DFT results

[hybrid DFT (HSE06)] zinc-blende SiC, Si-site Mo (Mo_Si), N↑ − N↓ equivalent to 0 μB at q = +2 and 1 μB at q = +1 (remark: such barriers missed their lab check, and real ones can be far lower): Marcus capture barrier (electron capture at charge +2) = 1.22 eV, classical capture barrier from the configuration-coordinate curves (hole capture at charge +1) = 0.07 eV, Marcus capture barrier (hole capture at charge +1) = 0.07 eV
[HISS] anatase TiO2, O-site N (N_O), μ_tot(q = +3) = 2 μB, μ_tot(q = +2) = 1 μB, q = +2 in a metastable atomic configuration (remark: one charge is never the lowest (negative U); such barriers missed their lab check, and real ones can be far lower): Marcus capture barrier (electron capture at charge +3) = 0.01 eV